Formula & Space group & Case & Functional & Remark & Result \\
\hline
TiN(001)/a-ZrO2/TiN(001) stack with 5.2 extra O atoms per nm² & - & added O atom (bonded to 5 Ti at 2.10 to 2.22 Å; 2.3 Å into the electrode from the electrode's outer plane) at interstitial O (2.3 Å into the electrode from the electrode's outer plane) in a stack & PBEsol ΔSCF on r²SCAN geometries & atoms' shifts narrowly missed their lab check; one small model of the interface; includes a wider rearrangement of the stack; atoms move off their sites; the shift's zero is unsure by a few tenths of an eV; includes this model's interface dipole & O 1s XPS peak shift toward higher binding energy relative to the mean line of defect-free a-ZrO2 at 3–5.5 Å from the metal 0.87 eV; frozen-orbital (initial-state) contribution to the O 1s BE shift relative to the mean line of defect-free amorphous ZrO2 at 3–5.5 Å from the metal 1.52 eV; final-state contribution to the O 1s core-level shift relative to the average line 3 to 5.5 Å from the metal in defect-free amorphous ZrO2 -0.65 eV \\
H-decorated MoS2 single layer, 5.7 H adatoms per nm² & - & 1.40 nm² supercell & RPBE//r²SCAN+rVV10 & a rebuilt layer, which a real surface needn't reach; its electronic state is in doubt & change in vacuum level on surface modification, aligned to the potential in the slab interior -0.32 eV \\
a-InGaZnO (In:Ga:Zn = 2:3:1) & - & Ga atom (neighbours O at 1.84, 1.87, 1.88 and 1.90 Å; nearest metal Ga at 2.96 Å), defect-free quenched configuration #4 & HSE06 ΔSCF on r²SCAN geometries & not checked against measurements; a learned potential made the glass & Ga 2p core-level binding energy shift relative to the Ga average in the defect-free film 0.37 eV \\
GeO2-on-germanium system with (001) substrate orientation & - & Ge dangling bond (backed by three Ge) (charge 0; spin moment 1 μB; 1.4 Å into the Ge from the interface; nearest its centre are Ge at 0.0 Å, Ge at 2.5 Å and Ge at 2.5 Å) in a stack & PBEsol on HSE06 geometries & atoms' shifts narrowly missed their lab check; one small model of the interface & defect-induced initial-state Ge 2p CLS of a single atom at 0.0 Å from the centre of the defect 0.13 eV; defect-induced Ge 2p BE shift without final-state effects (one atom 2.5 Å from the defect center, lower signed value of the 2 site types there) -0.07 eV; initial-state Ge 2p BE shift due to the defect for the atom with the higher of 2 distinct values 2.5 Å from its center 0.01 eV; defect-induced initial-state Ge 2p CLS of a single atom at 2.6 Å from the centre of the defect -0.01 eV; defect-induced initial-state O 1s CLS of a single atom at 3.0 Å from the centre of the defect 0.22 eV; defect-induced initial-state O 1s CLS of a single atom at 3.3 Å from the centre of the defect 0.02 eV \\
(benzene)(1,3-cyclohexadiene)ruthenium adsorbed on bare Cu2O(111) & - & molecular adsorption, coverage 0.81 nm⁻² & r²SCAN+rVV10 & not checked against measurements; partly dissociated, with a bond stretched by over 18%; the surface is metastable, as it has a lower form & energy of adsorption, negative when adsorption is favorable -2.12 eV \\
the reaction CH3CH2I* → CH3CHI* + H* on Ir(111) precovered with 2.9 PF3 per nm² & - & 1.03 nm² cell & harmonic transition-state theory on RPBE//rev-vdW-DF2 & further bonds break past the saddle & log₁₀ of the forward rate constant kf (s⁻¹) at 200 °C -2.5; log₁₀ of the forward rate constant kf (s⁻¹) at 300 °C 0.0; log₁₀ of the forward rate constant kf (s⁻¹) at 400 °C 1.8 \\
reaction SiCl4* → SiCl3* + Cl* on Si-terminated tetragonal MoSi2(112) precovered with 3.6 (Cp) per nm² & - & supercell area of 1.65 nm² & optB88-vdW//rev-vdW-DF2 & the same calculation in rev-vdW-DF2 missed its lab check on clean surfaces' barriers; the barrier may be too high, as the path starts above the reactants' lowest state; the layer rearranges into a higher form than its reference, and a lower one may exist; the search may have missed a lower arrangement of the layer; the saddle is mainly another motion than the bond's breaking & Ea from the adsorbed reactant 2.81 eV; transition-state energy relative to the gas-phase reactant 2.29 eV \\
Si-O bond-breaking step in wet etching of SiO2 (modeled by the SiF3-OSiH3 cluster) by liquid water & - & pure water, 4 explicit water molecules added, via the associative pathway & ωB97M-V/C-PCM//B3LYP-D4 & this method missed its lab check; the change with temperature is unreliable & log10 of the Eyring rate constant per bond (s⁻¹) in pure water at 80 °C 5.6; log10 of the Eyring rate constant per bond (s⁻¹) in pure water at 160 °C 5.4 \\
W diffusion along the coincidence interface of Mo(001) with TiN(001) & - & surface cell ratio 8:9, misorientation 45°, ε1 = -0.7% and ε2 = -0.7% in TiN & DFT (PBEsol) & the same calculation in r2SCAN missed its lab check; an idealized interface & segregation energy relative to the most stable site in bulk Mo (negative = favourable) 0.16 eV \\
Ni-doped (20-21)[1-210] symmetric tilt GB in hcp Ru & - & solute on the Ru site 2.2 Å away from the interface plane, boundary area of 0.72 nm² per solute atom & r2SCAN meta-GGA & this method missed its lab check & energy of the segregated solute minus that of the solute on a substitutional site in bulk Ru -0.18 eV \\
amorphous InZnO_x (In/Zn = 2/1) & - & In atom (bonded to 5 O; 3.78 Å from the defect) at interstitial H (charge -1; as H on metal; nearest metals Zn at 1.6 Å, Zn at 1.7 Å, In at 2.9 Å, In at 3.3 Å and Zn at 3.6 Å) & LAK on r²SCAN geometries & such values missed their lab check, which had only other elements; a learned potential made the glass; usually not the lowest form at this charge; includes a lasting rearrangement of the glass & ¹¹⁵In C_Q 152 MHz \\
adsorbed PCH3 → adsorbed CH3 + adsorbed P on θ-CuAl2(101) with Al/Cu termination & - & - & optB88-vdW//rev-vdW-DF2 & not checked against measurements & ΔE of reaction with adsorbates at infinite separation -0.13 eV \\
bilayer of BiTeBr (Te-Bi-Br from the bottom) in AbC BcA stacking & - & stacking listed bottom to top, anions in uppercase & r²SCAN+rVV10 & not checked against measurements & VBM relative to the vacuum level above (at 0.24 of the way from Γ to K) -6.753 eV; VBM weight on layer 1 from the bottom 4 %; VBM weight on layer 2 from the bottom 96 %; E_CBM(Γ) − E_vac (top side) -5.530 eV; share of the CBM partial charge density in layer 1 from the bottom 93 %; share of the CBM partial charge density in layer 2 from the bottom 7 % \\
Al_W-V_Se defect pair in a free-standing 2H-WSe2 monolayer & - & - & r²SCAN+rVV10 & such values missed their lab check & charge-state transition level (+1/0) referenced to the VBM 0.02 eV; charge-state transition level (+1/0) under the CBM 1.68 eV; (+1/0) transition level referenced to vacuum -5.32 eV; charge-state transition level (0/-1) referenced to the VBM 0.93 eV; charge-state transition level (0/-1) under the CBM 0.77 eV; (0/-1) transition level referenced to vacuum -4.41 eV \\
the gas-phase dissociative ionization e⁻ + MnCp(CO)(NCMe) → MnCp(CO) + MeCN⁺ + 2 e⁻ & - & NCMe: acetonitrile & B2GP-PLYP-D3(BJ)//ωB97X-D3(BJ) & not checked against measurements; a ground state's spin is unsure; spin-contaminated & thermodynamic threshold energy at 0 K 12.70 eV \\
intermediate minimum on the potential energy surface for the gas-phase ligand exchange GaH(CH3)2 + BH3 → GaH2(CH3) + BH2CH3 & - & total spin 0, having both the existing and the new bonds & PW6B95-D3(BJ)//ωB97X-D3(BJ) & not checked against measurements & relative enthalpy at 298 K (vs. separated reactants) -116.0 kJ mol⁻¹ \\
hydroxylated α-Al2O3(0001), with 15.3 bridging OH per nm² & - & band of the O-H stretch of OH bonded to two Al (the lower in wavenumber of 2 such; one mode per cell) at the reacting site before the step O-H* + RuCp2 → O-Ru(C5H5)* + CpH, 1.4 nm² cell & r²SCAN+rVV10 & such values missed their lab check in r2SCAN+rVV10 & harmonic frequency ω 3806 1/cm; anharmonic wavenumber estimated from a Morse potential 3619 1/cm; harmonic frequency with H replaced by D 2769 1/cm \\
the gas-phase abstraction Co(Me-amd)2 + CH3 → Co(CH3NC(CH2)NCH3)(Me-amd) + CH4 & - & Me-amd: N,N'-dimethylacetamidinate & ωB97X-D3(BJ) & a ground state's spin is unsure & ΔS of reaction at 1 bar and 298 K -5.7 J/(mol K); ZPE correction to ΔH_rxn 3.5 kJ mol⁻¹ \\
the reaction MoOCl3* → MoOCl2* + Cl* on Mo(110) precovered with 10.7 CO per nm² & - & 1.12 nm² cell & harmonic transition-state theory on optB88-vdW//rev-vdW-DF2 & the same calculation in rev-vdW-DF2 missed its lab check on clean surfaces' barriers; an adsorbed state may be short-lived; it may split as it lands; the saddle has no imaginary mode on a rigid slab; may be too fast, as any rise to the separated fragments isn't counted & log₁₀ of the forward rate constant kf (s⁻¹) at 200 °C 13.0; log₁₀ of the forward rate constant kf (s⁻¹) at 300 °C 13.1; log₁₀ of the forward rate constant kf (s⁻¹) at 400 °C 13.1 \\
an extra K atom in amorphous TiN & - & relaxed from the largest voids, mean over sites & r2SCAN meta-GGA & a learned potential made the glass & q_Bader(K) at the energy minimum 0.65 e; QTAIM atomic volume of K at the equilibrium position 13.9 Å³; μ(K) at the equilibrium site 0 μ_B; relaxed NN distance around K 2.39 angstrom \\
HfZrO4 & Pc & C on O's site next to Sr on Hf's site, polar orthorhombic phase, Hf and Zr in alternate (001) planes, charge -1, spin 1/2, on the O site with 2 Hf and 1 Zr at a mean 2.11 Å, about C1 symmetry, nucleus: Sr with 7 O at 2.36 to 3.06 Å and 1 C at 2.61 Å, part of the defect, 2.61 Å from the atom with the most spin & r²SCAN on HSE06 geometries & the isotropic part lacks core polarization & isotropic ⁸⁷Sr hyperfine coupling constant 4.90 MHz; b(⁸⁷Sr) (hyperfine convention A∥ = a + 2b) -0.78 MHz \\
Cu–CH3NC(CH3)NCH2 bond cleavage in Cu(CH3NC(CH3)NCH2)*, giving Cu* and CH3NC(CH3)NCH2*, on Al/Cu-terminated η2-CuAl(001) (axes b < c < a) & - & - & r²SCAN+rVV10//rev-vdW-DF2 & this method puts whole depositions too far uphill & ΔE of reaction with adsorbates at infinite separation 0.12 eV \\
4H-carborundum & - & beryllium dopant on a silicon site neighboring oxygen at an interstitial site, 4H polytype, 0 charge state, Si site with 4 C neighbors at 1.89–1.90 Å & r2SCAN meta-GGA & - & q_Bader(C) averaged over 2 atoms 1.9 Å from the defect center -1.59 e; net atomic charge from Bader analysis for one C atom 2.0 Å from the center of the defect -2.79 e; net atomic charge from Bader analysis for one C atom 2.1 Å from the center of the defect -2.80 e; net atomic charge from Bader analysis for one Si atom 2.9 Å from the center of the defect 2.74 e; q_Bader(Si) averaged over 2 atoms 3.0 Å from the defect center 2.66 e; q_Bader(Si) averaged over 5 atoms 3.1 Å from the defect center 2.76 e \\
cubic diamond (carbon) & - & substitutional strontium, 1 × 10^20 defects per cm^3, each with charge +1 and 3 unpaired electrons, no phonon scattering by free carriers & PBEsol (partly with r²SCAN force constants) + T-matrix and Boltzmann transport & the same calculation in r2SCAN missed its lab check on dopants that give free carriers; leaves out scattering by the defect's spin or reorientation; from a small supercell, whose images affect the defect strongly & average inverse relaxation time for phonon-defect scattering at 4 THz (force-constant change ΔK only) 2.5 ns⁻¹; average inverse relaxation time for phonon-defect scattering at 6 THz (force-constant change ΔK only) 23 ns⁻¹; average inverse relaxation time for phonon-defect scattering at 8 THz (force-constant change ΔK only) 320 ns⁻¹; average inverse relaxation time for phonon-defect scattering at 12 THz (force-constant change ΔK only) 210 ns⁻¹; average inverse relaxation time for phonon-defect scattering at 16 THz (force-constant change ΔK only) 160 ns⁻¹; average inverse relaxation time for phonon-defect scattering at 24 THz (force-constant change ΔK only) 140 ns⁻¹ \\